* near-interface Ge dangling bond with two Si and one Ge back-bonds at SiO₂ on strain-relaxed Si₀.₂₅Ge₀.₇₅(001), within Si₀.₂₅Ge₀.₇₅, 1.4 Å from interface no. 1: TASK (remark: one site in one model; the same calculation in HSE06 failed its lab check on Si and SiC) Et − Ev (0/-1), Si₀.₂₅Ge₀.₇₅ 0.41 eV